Compound	Symmetry	System	Method	Result
Na2SnGeTe4	Fmm2	-	PET-OMat-S (machine-learned potential)	lowest optical phonon at the zone centre (negative if imaginary) 27.15 cm⁻¹
AgCdInSe3	Cm	-	DFT (PBEsol)	lowest optical phonon at the zone centre (negative if imaginary) 28.05 cm⁻¹
Al2CS	P-4m2	-	DFT (PBEsol)	lowest optical phonon at the zone centre (negative if imaginary) 219.5 cm⁻¹; mean electronic relative permittivity 7.019; mean lattice thermal conductivity at 300 K 77.71 W/(m K); lattice thermal conductivity across the c axis at 300 K 88.22 W/(m K); lattice thermal conductivity along the c axis at 300 K 56.71 W/(m K); mean lattice thermal conductivity at 300 K with a single isotope of each element 79.39 W/(m K)
La6LuScO2	Fm-3m	+1% biaxial strain in the (001) plane, other dimensions held	DFT (r2SCAN)	lowest optical phonon at the zone centre (negative if imaginary) 43.50 cm⁻¹